an SnS-type monolayer of GeS, at +2% strain along the armchair axis with the other axis held, in a form with no polar shift, on the polar form's lattice / r2SCAN+rVV10 (remark: not checked against measurements) / relative energy (polar phase set to zero) 989.48 meV per 4-atom cell
dissociation of CH2ClBr into CHClBr and H in the gas phase / r2SCAN-D4//ωB97X-D3(BJ) (remark: not checked against measurements) / D_0 3.85 eV